AlRh4Mn2Ge in #129 (transition: Curie) was studied in PBE force theorem, mean field, where its mean-field Curie temperature by the force theorem equals 611 K. Within PBE force theorem, mean field, Co9H in I4/mmm (transition: Curie) is found to have a mean-field Curie temperature by the force theorem of 1515 K. Within PBE force theorem, mean field, IrCr3O6F2 in #65 (transition: Curie) is found to have a mean-field Curie temperature by the force theorem of 180 K. Within PBE force theorem, mean field, MnCoSi in Ima2 (transition: Curie) is found to have a mean-field Curie temperature by the force theorem of 1065 K.